At the DFT-r2SCAN level, Ti3Cr2Ga6 (space group Pmmn) shows a Ti-3d N(E_F) per eV per Ti atom of 1.32, a Cr-3d N(E_F) per eV per Cr atom of 0.92, a Ga-4s N(E_F) per eV per Ga atom of 0.027 and a Ga-4p N(E_F) per eV per Ga atom of 0.19.
According to r2SCAN+U shifted to the HSE06 gap, FeGeF6 (space group P-1) has a direct absorption onset at α = 1 μm⁻¹ of 4.84 eV, a calculated optical absorption onset relative to E_g of 1.27 eV, a direct absorption onset at α = 10 μm⁻¹ of 7.79 eV, a direct optical absorption coefficient α at λ = 589 nm of 0.00 per μm and an ideal PCE at 0.5 μm absorber thickness (direct transitions only) of 0.0 %.
At the DFT-HSE06 level, Cs3RbRu2O8 (space group P-3m1) shows a largest absolute integrated magnetization in any Ru atomic sphere of 0.81 μB and a largest absolute integrated magnetization in any O atomic sphere of 0.18 μB.
At the r2SCAN+rVV10 level, AgC2O2 (space group P2_1/c) shows a second-order elastic constant C11 of 48.7 GPa, a second-order elastic constant C12 of 36.1 GPa, a second-order elastic constant C13 of 38.4 GPa, a second-order elastic constant C22 of 56.4 GPa, a second-order elastic constant C23 of 28.9 GPa and a second-order elastic constant C33 of 83.7 GPa.